Simulation summary

With r2SCAN, we obtain for lead at the gallium position (4-fold site) in Ba2Au4ZnGa3 (space group C222) (1 out of 9) a density of electronic states g(E) within roughly 0.4 eV on either side of the Fermi level of 0.476 states/eV per atom.
Calculations on a neutral calcium-on-palladium antisite defect (site 1 of 4) in BaCa3Pd8 (space group P3m1) (simulation box of 36 atoms) with HSE06 yield a density of electronic states g(E) within roughly 0.4 eV on either side of the Fermi level of 0.274 states/eV per atom.
With HISS, we obtain for a neutral vacancy on the copper sublattice (3-fold site) in YScCu (space group P31m) (simulation box of 27 atoms) a density of electronic states g(E) within roughly 0.4 eV on either side of the Fermi level of 0.497 states/eV per atom.
With SG4, we obtain for a neutral vacancy on the gallium sublattice (5-fold site) in CaNiGa6 (space group P4/mmm) (simulation box of 32 atoms) a density of electronic states g(E) within roughly 0.4 eV on either side of the Fermi level of 0.327 states/eV per atom.
Calculations on phosphorus at the nitrogen position in Zr4AlN2 (space group Cmcm) (12.5% P-doped) with HSE06 yield a density of electronic states g(E) within roughly 0.4 eV on either side of the Fermi level of 0.330 states/eV per atom.
Calculations on a neutral As vacancy (next to 6 Hf) in HfZrSbAs (space group P-3m1) (32-atom cell) with HSE06 yield a density of electronic states g(E) within roughly 0.4 eV on either side of the Fermi level of 0.391 states/eV per atom.
Calculations on silicon at the germanium position in Ni5CuGe2 (space group Pbam) (1 out of 8) with r2SCAN+SOC yield a density of electronic states g(E) within roughly 0.4 eV on either side of the Fermi level of 0.489 states/eV per atom.
Calculations on a neutral vacancy on the titanium sublattice in MgHfTi2C (space group P4/mmm) (simulation box of 30 atoms) with LDA yield a density of electronic states g(E) within roughly 0.4 eV on either side of the Fermi level of 0.750 states/eV per atom.